rev-vdW-DF2 predicts that the band of the Si-O stretch of O bonded to C and Si (mixed with the symmetric Si-C stretch of CH3 bonded to Si; one mode per cell) at the reacting site after the step O-H* + SiMe3(OEt) → O-SiMe2(OEt)* + CH4 on Q³ α-cristobalite SiO2(101) surface (4.9 SiOH nm⁻²) (computational cell 1.6 nm² in area) (remark: such values missed their lab check in r2SCAN+rVV10; the product may have lower forms) has a harmonic frequency ω of 721 1/cm.